DFT results

Calculations on an O atom (bonded to 2 Ga and 2 Zn at 1.94 to 2.10 Å) in amorphous oxide with a metal composition of In:Ga:Zn = 1:3:2 (defect-free, quenched sample 3) with LAK on r2SCAN geometries (remark: such values missed their lab check; a learned potential made the glass) yield a C_Q (e²qQ/h) of ¹⁷O of 2.98 MHz.
Calculations on an O atom (bonded to 2 In and 2 Zn; 3.73 Å from the defect) at an O vacancy holding one H (charge -1; as H on metal; the missing O was bonded to 4 In; nearest metals In at 1.9 Å, In at 2.2 Å, In at 2.3 Å, In at 2.7 Å and Zn at 2.9 Å) in In-Zn-O in the amorphous phase (In:Zn at. ratio 1:2) with LAK on r2SCAN geometries (remark: such values missed their lab check; a learned potential made the glass; it may ionize in a larger cell; metals trap two of the electrons, and in HSE06 such forms are almost never as stable as charge +1) yield a C_Q (e²qQ/h) of ¹⁷O of 1.76 MHz.
With DFT-r2SCAN, we obtain for an O atom (bonded to 3 In; 3.34 Å from the defect) at an O vacancy (charge 0; the missing O was bonded to 1 In, 1 Ga and 2 Zn; nearest metals Zn at 1.6 Å, Zn at 1.7 Å, In at 2.1 Å, Ga at 2.9 Å and Ga at 3.7 Å) in amorphous oxide with a metal composition of In:Ga:Zn = 1:1:2 (remark: such values missed their lab check; a learned potential made the glass; includes a lasting rearrangement of the glass) a C_Q (e²qQ/h) of ¹⁷O of 3.35 MHz and a η (EFG) of 0.25.
Calculations on an O atom (bonded to 2 In and 1 Ga; 3.22 Å from the defect) at an O vacancy (charge 0; the missing O was bonded to 2 In and 1 Ga; nearest metals In at 1.6 Å, In at 1.8 Å, Ga at 2.2 Å, Ga at 3.6 Å and Ga at 3.7 Å) in In-Ga-O in the amorphous phase (In:Ga at. ratio 1:1) with DFT-r2SCAN (remark: such values missed their lab check; a learned potential made the glass) yield a C_Q (e²qQ/h) of ¹⁷O of 4.86 MHz and a η (EFG) of 0.55.
With LAK on r2SCAN geometries, we obtain for an O atom (bonded to 1 In, 1 Ga and 1 Zn at 1.82 to 2.05 Å) in amorphous oxide with a metal composition of In:Ga:Zn = 2:2:1 (defect-free, quenched sample 7) (remark: such values missed their lab check; a learned potential made the glass) a C_Q (e²qQ/h) of ¹⁷O of 4.44 MHz.
With HSE06 on r2SCAN geometries, we obtain for an O atom (bonded to 1 In, 1 Ga and 1 Zn; 3.20 Å from the defect) at interstitial H (charge -1; as H on metal; nearest metals In at 1.7 Å, Zn at 2.5 Å, Ga at 2.7 Å, Ga at 2.7 Å and Ga at 3.6 Å) in amorphous InGaZnO$_4$ cooled from the melt at 3 K/ps (remark: such values missed their lab check; a learned potential made the glass; usually not the lowest form at this charge; includes a lasting rearrangement of the glass) a C_Q (e²qQ/h) of ¹⁷O of 3.39 MHz.
Calculations on an O atom (bonded to 3 In and 1 Zn at 1.95 to 2.31 Å) in amorphous oxide with a metal composition of In:Ga:Zn = 3:1:2 (defect-free, quenched sample 5) with r2SCAN with semicore states (remark: such values missed their lab check; a learned potential made the glass) yield a C_Q (e²qQ/h) of ¹⁷O of 2.24 MHz.
With HSE06 on r2SCAN geometries, we obtain for an O atom (bonded to 3 Ga; 3.52 Å from the defect) at interstitial H (charge +1; as a hydroxyl; nearest metals Ga at 2.4 Å, Ga at 2.4 Å, Ga at 2.7 Å, Ga at 2.8 Å and Ga at 3.0 Å) in In-Ga-O in the amorphous phase (In:Ga at. ratio 1:2) (remark: such values missed their lab check; a learned potential made the glass; includes a lasting rearrangement of the glass) a C_Q (e²qQ/h) of ¹⁷O of 6.27 MHz.
Calculations on an O atom (bonded to 3 In at 2.09 to 2.15 Å) (the higher in coupling of 2 such) in amorphous In-Ga-Zn oxide (In:Ga:Zn = 4:2:3) (defect-free, quenched sample 3) with LAK on r2SCAN geometries (remark: such values missed their lab check; a learned potential made the glass) yield a C_Q (e²qQ/h) of ¹⁷O of 5.02 MHz.
Calculations on an O atom (bonded to 2 In and 1 Ga at 1.84 to 2.23 Å) in amorphous oxide with a metal composition of In:Ga:Zn = 3:1:1 (defect-free, quenched sample 3) with LAK on r2SCAN geometries (remark: such values missed their lab check; a learned potential made the glass) yield a C_Q (e²qQ/h) of ¹⁷O of 5.48 MHz.
Calculations on an O atom (bonded to 4 In at 2.17 to 2.31 Å) in In-Ga-O in the amorphous phase (In:Ga at. ratio 3:1) (defect-free, quenched sample 2) with LAK on r2SCAN geometries (remark: such values missed their lab check; a learned potential made the glass; the sign means little, as η is near 1) yield a C_Q (e²qQ/h) of ¹⁷O of 2.38 MHz.
Calculations on an O atom (bonded to 1 In and 3 Zn; 2.72 Å from the defect) at an O vacancy holding one H (charge +1; as H on metal; the missing O was bonded to 1 In and 3 Zn; nearest metals Zn at 1.8 Å, In at 2.1 Å, Zn at 2.4 Å, Zn at 2.4 Å and In at 3.6 Å) in amorphous In-Ga-Zn oxide (In:Ga:Zn = 5:1:6) with DFT-r2SCAN (remark: such values missed their lab check; a learned potential made the glass; the sign means little, as η is near 1) yield a C_Q (e²qQ/h) of ¹⁷O of -3.86 MHz and a η (EFG) of 0.99.